Task: estimate the WC result for InSb [P-6m2].
Answer: average DOS within approximately ±0.2 eV of the Fermi level 0.522 states/eV per atom and average electron speed at the Fermi level 10.81 10⁵ m/s